DFT results

When Sr7Tc8O24 (space group P-4m2) is calculated with r2SCAN, the volume is 12 Å³ per atom.
When the (11-20) face of BaLaNbVO6 (space group R-3) is calculated with r2SCAN, the surface energy is 1.3 J/m^2.
When CaNiIn2O5 (space group Pmc2_1) is calculated with r²SCAN+U, the ρ is 6.28 g cm⁻³ and the energy above the lowest-energy combination of other phases is 41 meV atom⁻¹.
When CoMo6Se8 (space group R-3) is calculated with r2SCAN, the maximum local moment m_max is 2.28 Bohr magnetons, the magnetization is 0.00 T, the abs((N_↑ − N_↓)/(N_↑ + N_↓)) at EF is 0.00 % and the energy by which FM order is favored over the best competing order is -14 meV per magnetic atom.
We ran r²SCAN+U+rVV10 on CuVO3 (space group R3c) and found that its net spin moment is 0.0 μB per atom.
We ran a learned potential, on a structure that the potential relaxed and DFT didn't on MgBeB4C4 (space group Cm) and found that its V_MLIP (MLIP-relaxed geometry, not DFT-relaxed) is 8.57 Å³ per atom, its energy of formation ΔEf from a machine-learned interatomic potential at the geometry optimized with that potential rather than DFT is -0.174 eV per atom and its MLIP energy above competing phases (MLIP-relaxed structure, no DFT relaxation) is 35 meV atom⁻¹.
We ran r2SCAN on CaReO3 (space group C2/m) (ISPIN = 1) and found that its theoretical minimum vertical gap between the valence and conduction bands is 1.03 eV.
When TiPd3Si3 (space group Pm) is calculated with r2SCAN, the volume is 15 Å³ per atom.